Computed values

conversion of surface-bound Al(CH<sub>3</sub>)<sub>2</sub> and RhCl(CO)<sub>2</sub> into surface-bound Al(CH<sub>3</sub>)<sub>2</sub>Cl and Rh(CO)<sub>2</sub> on Rh(111) | harmonic transition-state theory on optB88-vdW//rev-vdW-DF2 (remark: the same calculation in rev-vdW-DF2 missed its lab check on barriers; a ligand is bound by another atom than usual) | log10 of the reverse rate constant in s⁻¹ at 300 °C, per site at unit coverages: 12.0
H/Si(111) at a coverage of one H on every top-layer Si atom, etch step (*Si)3Si(OH) + H2O(g) + NH3(g) → (*Si)2Si(OH)2 + *SiH + NH3(g) (H2O breaking the Si-Si back bond, with NH3 as the proton's relay), simulation cell of 1.15 nm² | HSE06-D3(BJ)//r2SCAN+rVV10 (remark: not checked against measurements) | ΔE<sub>ads</sub> of the co-adsorbed reactant pair (negative if favorable): -0.97 eV | net energy change from isolated reactants to isolated products: -0.03 eV | final-state energy relative to the separated reactants (products still adsorbed): -0.23 eV | E<sub>des</sub> of the gaseous product: 0.20 eV
oxidation of the Ge–Si bond in the SiGe cluster model GeH(OH)<sub>2</sub>-SiH<sub>3</sub> by H<sub>2</sub>SO<sub>5</sub> in aqueous solution, multi-step oxidation pathway, 3 extra explicit waters, 1 mol L⁻¹ pre-associated etchant | r2SCAN-D4/SMD//B3LYP-D4 (remark: this method missed its lab check; ωB97M-V's barriers for Ge and SiGe are far above those from measured etch rates) | Δ‡G at 25 °C (greatest increase from the reactants or any preceding local minimum): 69.8 kJ/mol | decadic logarithm of the Eyring–Polanyi rate per bond in s⁻¹ at 25 °C with the pre-formed etchant complex at 1 mol dm⁻³: 0.6
CH<sub>3</sub>OH* → CH<sub>2</sub>OH* + H* on Ir(111) with 2.5 Me-amd per nm², 1.61 nm² cell, Me-amd: N,N'-dimethylacetamidinate | RPBE//rev-vdW-DF2 (remark: not checked against measurements) | Δ<sub>r</sub>E for separately adsorbed species: 0.50 eV
surface reaction SiHCl<sub>3</sub>* → SiCl<sub>3</sub>* + H* on NiSi (111), Ni/Si-terminated, carrying 1.9 EtCp per nm² beforehand, in-plane cell area 1.54 nm² | optB88-vdW//rev-vdW-DF2 (remark: the same calculation in rev-vdW-DF2 missed its lab check on clean surfaces' barriers; any barrier to entering the layer is left out; the saddle is mainly another motion than the bond's breaking) | E<sub>TS</sub> relative to the gas-phase reactant: -0.33 eV
A-La<sub>2</sub>O<sub>3</sub>, (H<sub>i</sub> + Y<sub>La</sub>) complex, charge +1, C1 symmetry, atom: the defect's H, with 1 O, 1 Y and 2 La as neighbours | DFT (r2SCAN) | H...O separation to the closest acceptor toward which the O-H bond is directed: 1.91 angstrom | donor–acceptor distance d(O···O) for the closest acceptor faced by O–H: 2.87 angstrom | angle at H between the donor O and the nearest acceptor (O) that the O-H group faces: 165 deg
HfAl<sub>2</sub>O<sub>5</sub> in the amorphous state, reaction Hf-O + H2 → Hf-H + H-O of one molecule with one Hf-O bond, one scissile bond of 2.09 Å picked for a low-energy TS, attacked Hf centre bearing 6 O, departing O bearing 2 Al and 1 Hf at 99° and 111° to the scissile bond | r2SCAN+rVV10 (remark: barely checked against measurements; a learned potential made the glass; other bonds change too; probably about 0.2 eV too low, to judge by coupled cluster on molecules; the search is unsure in glasses with a metal; the attacked bond doesn't fully break) | saddle-point energy (isolated molecule + pristine glass taken as zero): 1.30 eV
NbN in P-6m2, Rh migration by the vacancy mechanism, on N's site, paired with a vacancy of N, rich limits set by the pure elements or spontaneous vacancies, ignoring other compounds | optB86b-vdW on r2SCAN geometries (remark: the same calculation in r2SCAN missed its lab check; an upper bound; diffusion in real samples may be far faster) | Nb-rich activation energy for diffusion via equilibrium vacancies: 4.33 eV | N-rich activation energy for diffusion via equilibrium vacancies: 7.00 eV
Co(CO)<sub>3</sub>_ad → Co(CO)<sub>2</sub>_ad + CO_ad on Co-precovered CoSi<sub>2</sub>(111) (Si-term., 2.7 Co_ad/nm²), in-plane cell area 1.12 nm² | harmonic transition-state theory on r2SCAN+rVV10//rev-vdW-DF2 (remark: the same calculation in rev-vdW-DF2 missed its lab check on clean surfaces' barriers; may include the slab's own magnetism; the program warned about an electronic state) | log10 of the reverse rate constant in s⁻¹ at 300 °C, per site at unit coverages: 10.4
4H-SiC, (N<sub>i</sub> + N<sub>C</sub>) complex, C(h) site, total magnetization 1 μ_B (q = +1) and 0 μ_B (q = 0), metastable structure at q = +1 | DFT (r2SCAN) (remark: one charge would lose its carrier to a band; such energies were too low in their lab check) | vertical PL energy, conduction band electron captured by the defect at q = +1: 2.15 eV | vertical photoionisation energy for hole release from charge state +1: 0.45 eV
bulk solid MgO in Fm-3m, etch reaction MgO(s) + 2 HCl(g) + NMe3(g) → MgCl2(NMe3)(g) + H2O(g) | RPBE//r2SCAN+rVV10 (remark: only r2SCAN+rVV10 has a lab check's verdict) | overall reaction energy per atom removed: -0.39 eV
association complex formed by ZrHCl<sub>3</sub> and BH<sub>3</sub> in the gas phase before they exchange ligands to yield ZrH<sub>2</sub>Cl<sub>2</sub> and BH<sub>2</sub>Cl, S = 0 | ωB97X-D3(BJ) | separation of the boron and chlorine atoms between which the reaction forms a bond: 3.76 angstrom | B-Cl MBO (bond formed on reaction): 0.00
bare AlN(10-10), C atom (bonded to 3 H and C; 2.4 Å above the adsorbate-free surface's top heavy atom; one of 2 alike) of intact adsorbed AlEt3, coverage 1.08 per nm² | r2SCAN+rVV10 (remark: partly dissociated, with a bond stretched by over 18%; at best metastable, as a reacted form is lower) | minimum bond distance r<sub>min</sub>(C–H): 1.09 angstrom | largest bond length d(C–H): 1.11 angstrom | C-C bond distance: 1.54 angstrom
the reaction SiH2I2* → SiH2I* + I* on Ru/Si-terminated CsCl-type RuSi(110) precovered with 12.3 F per nm², 0.97 nm² cell | RPBE//rev-vdW-DF2 (remark: the surface itself rearranges; the layer rearranges into a lower form than its reference; an adsorbed state may be short-lived; it may split as it lands; the layer has a lower arrangement that the search missed; counts from the reactant's rearranged layer; the top may be too high, as its layer is in a higher form than the reactant's; may include a further rebuilding of the surface; only an estimate, as no saddle converged; further bonds break past the saddle; the reactant is unbound in this method, so this means little) | activation energy from the adsorbed reactant: 2.02 eV
cubic zirconium carbide ZrC in No. 225, diffusion of interstitial lithium | DFT (r2SCAN) | Bader charge on Li at the saddle point: 0.78 e | μ(Li) at the transition state: 0 μB | relaxation volume at the saddle point: 10.5 Å^3 | shortest Li-C interatomic distance at the saddle point: 1.82 angstrom | shortest Li-Zr interatomic distance at the saddle point: 2.04 angstrom
bare β-Si3N4(10-10), Ga atom (in a molecule with no bond to the surface; bonded to 2 C) of intact adsorbed GaMe3, coverage 0.76 per nm² | r2SCAN+rVV10 (remark: partly dissociated, with a bond stretched by over 18%; at best metastable, as a reacted form is lower) | minimum bond distance r<sub>min</sub>(Ga–C): 1.88 angstrom | largest bond length d(Ga–C): 1.92 angstrom | vertical position with respect to the top non-H surface atom prior to adsorption: 3.8 angstrom
gallium arsenide GaAs, Ir<sub>i</sub> center, charge +2, spin 1/2, about Cs symmetry, nucleus: As with 4 Ga at 2.45 to 2.46 Å, 6.16 Å from the atom with the most spin, mean of 2 alike | PBEsol on HSE06 geometries | eQV_zz/h at the ⁷⁵As nucleus: 13.9 MHz | local spin population from Voronoi analysis: 0.018 electrons
amorphous In-Ga mixed oxide with a molar In-to-Ga ratio of 1:2, O atom (neighbours Ga at 1.86 Å (which has 4 O), In at 2.06 Å (4 O), In at 2.14 Å (5 O)), quenched sample no. 8, free of defects, convolved with a 1 eV broadening function, energies calibrated on the observed peak of ZnO | r2SCAN with a full core hole (remark: such values missed their lab check; a learned potential made the glass) | oxygen K-edge XAS onset (0.25 Mb cross-section threshold): 531.81 eV | center of mass of the O K-edge XAS spectrum between 528 and 548 eV: 538.35 eV | O K-edge XAS peak position (1st of 3 peaks): 533.0 eV | hν at the 2nd of 3 O K-edge absorption maxima: 537.1 eV | hν at O K-edge XAS peak 3 of 3: 540.6 eV
indium phosphide InP, (H<sub>i</sub> + B<sub>In</sub>) complex, q = 0, S = 1/2, approximately C_3v symmetry | hybrid DFT (HSE06) (remark: this charge is never the stable one) | sum of B atomic spin populations: 0.13 electrons | sum of H atomic spin populations: 0.12 electrons | sum of In atomic spin populations: 0.07 electrons | sum of P atomic spin populations: 0.67 electrons
Al2SiO5 on GaN(0001), Al atom (bonded to 4 O at 1.73 to 1.84 Å and 1 F at 2.10 Å; bonded to the added F; 2.8 Å into the amorphous Al2SiO5 from the interface at the Ga face (0001) of GaN) at a Ga dangling bond (backed by three N) with added F (charge 0; 0.2 Å into the GaN from the interface at the Ga face (0001) of GaN) in a stack | PBEsol ΔSCF on HSE06 geometries (remark: atoms' shifts narrowly missed their lab check; one small model of the interface; the frozen core made Al's shifts 12% off in test molecules) | change in the same atom's Al 2p binding energy on introducing the defect: 0.06 eV | initial-state contribution to the Al 2p core-level shift relative to the same atom without the defect: 0.04 eV | core-hole screening contribution to the Al 2p shift with respect to the same atom in the absence of the defect: 0.02 eV
CuAu-I ordered In<sub>0.5</sub>Ga<sub>0.5</sub>As, (H<sub>i</sub> + Si<sub>In</sub>) complex, In and Ga in alternate (001) planes (the real alloy is mostly random), charge 0, Cs symmetry, local vibrational mode: the highest of 5, mainly a stretch of Si-H | HSE06 at r2SCAN's lattice | harmonic wavenumber for a supercell of 64 lattice sites with single-k-point sampling: 1928 cm^-1
interstitial H atom near the interface of a Si<sub>2</sub>N<sub>2</sub>O layer on Si(001), 0.5 Å from interface 1 into the Si, 1×Si bonds at Q = +1, 1×Si bonds at Q = -1, E<sub>F</sub> at Si valence-band top, chemical potential from the isolated H<sub>2</sub> molecule | HISS (remark: one site in one model; not converged with the cell's size; not checked against measurements) | ΔH<sub>f</sub> (q = -1): 1.59 eV
HBr adsorbed on GaN(10-10) carrying a single NH<sub>2</sub> on every top-layer Ga and a single H on every top-layer N, coverage 1.01 × 10¹⁴ cm⁻², molecular state | ωB97M-V//r2SCAN+rVV10 (remark: not checked against measurements; at best metastable, as a reacted form is lower in r2SCAN+rVV10) | adsorption energy (negative if bound): -0.26 eV
amorphous Ga-Zn oxide (Ga:Zn = 5:1), O atom (bonded to 2 Ga and 1 Zn at 1.79 to 2.20 Å), defect-free, quenched sample 3 | HSE06 on r2SCAN geometries (remark: such values missed their lab check; a learned potential made the glass) | ¹⁷O C_Q: -5.33 MHz
ZnS in F-43m, in tension along [100], other stresses relaxed | DFT (r2SCAN) | strain energy at 1% tensile strain: 0.4 meV per atom | strain energy at 2.5% tensile strain: 2.5 meV per atom | strain energy at 5% tensile strain: 9.9 meV per atom | strain energy at 7.5% tensile strain: 22.5 meV per atom | strain energy at 10% tensile strain: 40.5 meV per atom | strain energy at 12.5% tensile strain: 64.1 meV per atom
a free-standing (100) film of 6 cation layers cut from α-PbO2-type (Pbcn) GeO2, indexed on a 4.3 × 5.3 × 4.8 Å cell, with 1 HF taken up on each face per 25 Å² cell | r2SCAN+rVV10 (remark: not checked against measurements; sensitive to the arrangement of H; the k-mesh can miss a band edge) | energy from the valence band maximum to the vacuum level (average of both surfaces): 8.89 eV | E<sub>ea</sub> averaged over the two sides: 5.94 eV | theoretical E<sub>g</sub> (counting any surface states): 2.95 eV
monoclinic ZrO2 in P21/c, S on O's site, charge +3, spin 1/2, on the O site with 3 Zr at a mean 2.09 Å, about C1 symmetry, nucleus: O with 4 Zr at 2.07 to 2.30 Å, 2.61 Å from the atom with the most spin | hybrid DFT (HSE06) (remark: this charge is never the stable one) | atomic p spin population ρ<sub>p</sub> (PAW sphere): 0.012 electrons
amorphous In-Ga-Zn oxide (In:Ga:Zn = 4:1:1), O atom (bonded to 3 In and 1 Zn; 3.58 Å from the defect) at an O vacancy (charge +2; the missing O was bonded to 2 In and 1 Ga; nearest metals In at 2.5 Å, Ga at 2.6 Å, In at 2.6 Å, In at 3.2 Å and In at 3.5 Å) | HSE06 on r2SCAN geometries (remark: such values missed their lab check; a learned potential made the glass; the sign means little, as η is near 1) | ¹⁷O C_Q: -0.65 MHz
amorphous In-Ga-Zn oxide (In:Ga:Zn = 1:4:1), O atom (neighbours Ga at 1.91 Å (which has 5 O), In at 2.06 Å (5 O), In at 2.15 Å (5 O); 3.54 Å from the defect) at an O vacancy (charge 0; the missing O was bonded to 1 In, 2 Ga and 1 Zn; nearest metals Ga at 1.5 Å, Zn at 1.8 Å, In at 2.3 Å, Ga at 2.8 Å and Zn at 3.1 Å) | HSE06 on r2SCAN geometries (remark: such values missed their lab check; a learned potential made the glass; the sign means little, as η is near 1) | ¹⁷O C_Q: -3.85 MHz | EFG tensor asymmetry: 0.95
monoclinic indium gallium zinc oxide InGaZnO<sub>4</sub> in No. 10, (N<sub>O</sub> + Li<sub>Zn</sub>) complex, cation-ordered model, O sublattice site surrounded by 2 Ga + 2 Zn at 2.03 Å on average, spin moment 2 μB at charge +2 and 1 μB at charge +1, higher-energy local minimum at charge +2 | hybrid DFT (HSE06) (remark: one charge is never the lowest (negative U); such barriers missed their lab check, and real ones can be far lower) | classical e⁻ capture barrier (CCD curve crossing, q<sub>initial</sub> = +2): 0.06 eV | E<sub>b</sub> (Marcus), electron capture, q = +2: 0.10 eV | classical barrier for hole capture at charge state +1 (configuration-coordinate diagram): 0.05 eV | E<sub>b</sub> (Marcus), hole capture, q = +1: 0.06 eV
tetragonal Cu-Al compound CuAl<sub>2</sub> in No. 140, random substitution of aluminum by indium, Al-site fraction 9%, overall site fraction 6.2/100 | DFT-PBEsol | N(E<sub>F</sub>): 0.33 states/(eV atom)
alpha-Al<sub>2</sub>O<sub>3</sub>, (V<sub>O</sub> + La<sub>Al</sub>) complex, total spin moment of 0 μB in the +2 charge state and 1 μB in the +1 charge state, with a metastable structure in the +1 charge state | hybrid DFT (HSE06) | mass-weighted atomic displacement between the relaxed +2 and +1 charge states: 1.90 amu^½ Å | largest atomic displacement between the +2 and +1 charge states: 0.20 angstrom